Simulation summary

## thiophene adsorbed on bare Ru(0001), coverage 0.99 per nm², intact
rev-vdW-DF2 results
remark: at best metastable, as a reacted form is lower in r2SCAN+rVV10
shortest adsorbate–surface S–Ru distance: 2.36 Å

## H2S adsorbed on the clean RuO2(110) surface, molecular adsorbate, areal density 0.85 nm⁻²
r2SCAN+rVV10 results
remark: the slab's magnetism is unchecked; the slab's magnetism is probably much exaggerated; at best metastable, as a reacted form is lower in r2SCAN+rVV10
shortest adsorbate–surface S–Ru distance: 2.46 Å
shortest S-H···O hydrogen bond length, from adsorbate H to acceptor O: 1.86 Å
largest-magnitude change in S-H bond length on adsorption (signed): 0.037 Å

## atomic S adsorbed on bare RuAl(110), coverage 1.00 per nm²
vdW-DF2 results
shortest adsorbate–surface S–Ru distance: 2.38 Å